Computed values

Compound; Functional; Spin magnetic moment of La [μB]; Spin magnetic moment of Ru [μB]
C15 LaRu2; r2SCAN+rVV10; 0.03; 0.18